{"compound": "La4 O12 Si3", "space_group": "I-43d", "method": "r2SCAN", "formation energy [eV/atom]": -3.51}
{"compound": "MgRe2N4", "space_group": "P63/mmc", "method": "r2SCAN", "formation energy [eV/atom]": -0.45}
{"compound": "Ir2 Ti1", "space_group": "Cmmm", "method": "r2SCAN", "formation energy [eV/atom]": -0.86}
{"compound": "LiIrPd3Zn3", "space_group": "R-3m", "method": "r2SCAN", "formation energy [eV/atom]": -0.51}
{"compound": "Au10 Mg1 Rb3", "space_group": "P2/m", "method": "r2SCAN", "formation energy [eV/atom]": -0.27}
{"compound": "Ba1 Mg1 Te2", "space_group": "I-42d", "method": "r2SCAN+rVV10", "formation energy [eV/atom]": -1.46}
{"compound": "Ba2 Ca1 Mg2 O16 Si4 Sr3", "space_group": "P3m1", "method": "r2SCAN+rVV10", "formation energy [eV/atom]": -3.32}
{"compound": "zirconium(IV) nitride", "space_group": "P6_3/m", "method": "r2SCAN", "formation energy [eV/atom]": -1.65}
{"compound": "GaAlAs2", "space_group": "P63mc", "method": "r2SCAN+rVV10", "formation energy [eV/atom]": -0.52}
{"compound": "As2 Cd1 Sr2", "space_group": "Cmc2_1", "method": "r2SCANh", "formation energy [eV/atom]": -1.17}
{"compound": "Co3 Ga1 Sn2", "space_group": "P6/mmm", "method": "r2SCAN", "formation energy [eV/atom]": 0.01}
{"compound": "Cu2 Se2 Sn1 Te2 Zn1", "space_group": "C2", "method": "r2SCAN+rVV10", "formation energy [eV/atom]": -0.34}
{"compound": "Al1 La2 Mo1 O6", "space_group": "P2_1/c", "method": "r2SCAN+U", "formation energy [eV/atom]": -3.30}
{"compound": "silver antimonate", "space_group": "C2/m", "method": "r2SCAN", "formation energy [eV/atom]": -1.10}
{"compound": "Bi1 F4 In1 O1", "space_group": "P2_1/c", "method": "r2SCAN+rVV10", "formation energy [eV/atom]": -2.47}
{"compound": "Pt2Ti4N3", "space_group": "P-3m1", "method": "PBEsol", "formation energy [eV/atom]": -1.52}
{"compound": "hexagonal Laves phase HfAl2", "method": "r2SCAN", "formation energy [eV/atom]": -0.51}
{"compound": "uranium trisilicide", "space_group": "Pm-3m", "method": "PBEsol", "formation energy [eV/atom]": -0.44, "experiment": "formation enthalpy = -0.343 eV/atom (298 K)"}
{"compound": "Be3 Mg1 S6 Zn2", "space_group": "Pc", "method": "r2SCAN", "formation energy [eV/atom]": -1.18}
{"compound": "Ga3 O6 Sc1", "space_group": "Pna2_1", "method": "r2SCAN", "formation energy [eV/atom]": -2.51}
{"compound": "Co8Al12Ge3Si", "space_group": "R-3m", "method": "r2SCAN", "formation energy [eV/atom]": -0.33}
{"compound": "B3 Li1 Ti1", "space_group": "R-3m", "method": "r2SCAN", "formation energy [eV/atom]": -0.76}
{"compound": "Bi2 Ho6 Mn1", "space_group": "P-62m", "method": "r2SCAN", "formation energy [eV/atom]": -0.56}
{"compound": "In3 O6 Sc1", "space_group": "Ia-3", "method": "r2SCAN", "formation energy [eV/atom]": -2.32}
{"compound": "spinel cadmium gallate", "space_group": "Fd-3m", "method": "HSE06", "formation energy [eV/atom]": -1.72, "experiment": "formation enthalpy = -324.1 kcal/mol, or -2.008 eV/atom (298 K)"}
{"compound": "Ti3Au2C2", "space_group": "P-3m1", "method": "r2SCAN", "formation energy [eV/atom]": -0.73}
{"compound": "Fe1 Li1 O6 Sm2", "space_group": "P2_1/c", "method": "r2SCAN+U", "formation energy [eV/atom]": -2.74}
{"compound": "Ge1 Hg4 Mg11 Te16", "space_group": "Pmm2", "method": "HSEsol", "formation energy [eV/atom]": -0.74}
{"compound": "Cr2 Ge3 O12", "space_group": "I-4", "method": "r2SCAN+rVV10", "formation energy [eV/atom]": -1.69}
{"compound": "B4 Hf1 Pb1 Ta2 V1", "space_group": "Immm", "method": "r2SCAN", "formation energy [eV/atom]": -0.72}
{"compound": "F8 Mn1 Ni1", "space_group": "P-42_1m", "method": "r2SCAN+rVV10", "formation energy [eV/atom]": -2.09}
{"compound": "C1 I1 Y1", "space_group": "P2_1/c", "method": "rev-vdW-DF2", "formation energy [eV/atom]": -0.91}